Simulation summary

Crystal & Space group & Functional & Effective mass of electrons [mₑ] \\
\hline
Sr2FeH6 & Fm-3m & r²SCAN & 1.30 \\
FrHS3 & P21 & r2SCAN+rVV10 & 1.20 \\